Crystal, Symmetry, System, Method, Remark, Result
Cr2SnTe4, No. 141, -, MS0, "doubtful: the moment doesn't fit the electron count, so bands are partly filled on this k-mesh", calculated electronic gap between occupied and empty levels 0.000 eV
ZnKSb, No. 187, "neutral V_Zn center, 24-atom cell", vdW-DF, -, calculated electronic gap between occupied and empty levels 0.000 eV
In7Ir3, No. 229, "neutral V_Ir center, 40-atom cell", HSE06, -, calculated electronic gap between occupied and empty levels 0.000 eV
WO3, P-421m, "Fe substituting for W, 1 in 8", HSE06, -, calculated electronic gap between occupied and empty levels 0.973 eV; total spin magnetic moment of the cell 4 μ_B; highest spin moment of any atom 1.765 μ_B